Calculated properties

compound & theory & remark & 100 K thermal conductivity by the Allen-Feldman (AF) method [W m⁻¹ K⁻¹] & 150 K thermal conductivity by the Allen-Feldman (AF) method [W m⁻¹ K⁻¹] & 200 K thermal conductivity by the Allen-Feldman (AF) method [W m⁻¹ K⁻¹] & 250 K thermal conductivity by the Allen-Feldman (AF) method [W m⁻¹ K⁻¹] & 400 K thermal conductivity by the Allen-Feldman (AF) method [W m⁻¹ K⁻¹] & 500 K thermal conductivity by the Allen-Feldman (AF) method [W m⁻¹ K⁻¹] \\
\hline
Si₀.₅₄Al₀.₃₁P₀.₁₅O₁.₉₂ glass & r2SCAN+rVV10 & a learned potential made the glass; this method failed its lab check; its conductivities tend to be low & 0.457 & 0.630 & 0.751 & 0.839 & 0.996 & 1.05 \\